## Tl2Co(H2P2O7)2·2H2O (P-1, no. 2)
r²SCAN+U results
shear elastic modulus: 11.4 GPa
Young's modulus: 29.4 GPa
Poisson's ratio: 0.29
ρ: 3.83 g/cm^3
hydrostatic bulk modulus: 22.6 GPa
universal elastic anisotropy index: 2.2

## Ca8Zn3CoSi8O28 (P-4, no. 81)
r²SCAN+U results
Co-site V_zz: 1.18 ×10²¹ V/m²
EFG asymmetry parameter η at the Co site: 0.00
magnitude of the Co quadrupole coupling constant: 11.9 MHz
highest Co NQR frequency: 2.56 MHz

## CrPd9Al2 (P4/mmm, no. 123)
r²SCAN results
remark: metallic, and in good metals electrons carry most of the heat
Pugh's ratio B/G: 3.15
compressional wave velocity: 4.99 km/s
transverse wave speed c_T: 2.35 km/s
average sound speed v_avg: 2.65 km/s
Debye temperature θ_D: 323 K
minimum lattice thermal conductivity: 0.90 W/m-K

## FrAmF6 (R-3, no. 148)
r²SCAN results
Fr-site V_zz: 12.8 ×10²¹ V/m²
EFG asymmetry parameter η at the Fr site: 0.00
F-site V_zz: 9.42 ×10²¹ V/m²
EFG asymmetry parameter η at the F site: 0.11

## KCdRhF6 (Imma, no. 74)
r²SCAN results
heat of formation: -2.29 eV/atom

## Ba3IrPt (R-3m, no. 166)
r²SCAN+rVV10 results
smallest iridium–iridium separation d_min: 2.56 Å
distance between the nearest barium and platinum atoms: 3.08 Å
distance between the nearest barium and iridium atoms: 3.30 Å

## MnP2O7 (P63/m)
r²SCAN+U results
heat of formation: -2.24 eV/atom

## Sc2Pd3Zn4 (C2/m, no. 12)
r²SCAN results
Drude plasma frequency: 4.31 eV
root-mean-square Fermi velocity: 6.21 ×10⁵ m/s
ρ·λ: 16.9 ×10⁻¹⁶ Ω m²
lowest plasma frequency ω_p: 3.50 eV
max. plasma freq.: 4.97 eV
resistivity × MFP along the best axis: 12.8 ×10⁻¹⁶ Ω m²

## alpha-cristobalite beryllium fluoride (P4_12_12, no. 92)
r²SCAN results
hydrostatic pressure coefficient of the energy gap: 305 meV/GPa
calculated band gap volume deformation potential: -2.92 eV
calculated hydrostatic deformation potential of the lowest direct gap (dE/d ln V): -2.92 eV
hydrostatic bulk modulus: 9.6 GPa
lab value: BeF2 (amorphous): bulk modulus = 19 GPa (adiabatic)

## NbV2Ru (Fm-3m)
r²SCAN results
average net Bader charge per Nb atom: 0.22 e
average net Bader charge per V atom: 0.73 e
average net Bader charge per Ru atom: -1.68 e

## Eu2PdZn (Pmc2_1, no. 26)
r²SCAN results
Drude plasma frequency: 2.77 eV
root-mean-square Fermi velocity: 3.58 ×10⁵ m/s
ρ·λ: 24.8 ×10⁻¹⁶ Ω m²
lowest plasma frequency ω_p: 2.44 eV
max. plasma freq.: 3.15 eV
resistivity × MFP along the best axis: 19.2 ×10⁻¹⁶ Ω m²

## Y3CBiN (P-3m1, no. 164)
r²SCAN results
interband imaginary permittivity ε″ at 0.5 eV: 19
interband imaginary permittivity ε″ at 0.75 eV: 32
interband imaginary permittivity ε″ at 1 eV: 26
interband imaginary permittivity ε″ at 1.25 eV: 16
interband imaginary permittivity ε″ at 1.5 eV: 11
interband imaginary permittivity ε″ at 2 eV: 11

## Zr2N (P-3m1)
r²SCAN results
total magnetic moment per atom: 0.18 Bohr magnetons per atom

## strontium arsenide (P-3m1, no. 164)
r²SCAN+rVV10 results
convex hull distance ΔE_hull: 26 meV per atom
atomisation energy per atom: 3.72 eV/atom
ρ: 4.24 g/cm^3

## calcium titanium oxide (R-3c, no. 167)
HSE results
calculated lowest direct bandgap: 3.89 eV
calculated band-gap energy (incl. SOC): 3.88 eV
lab value: CaTiO3 (Pnma): band gap = 3.5 eV (approximate value); CaTiO3 (orthorhombic perovskite, Pnma): smallest direct gap = 3.5 eV (Gamma-Gamma, approximate)

## Ti3NbFe2 (P4/mmm)
r²SCAN results
site-resolved magnetic moment (Fe): 1.17 μB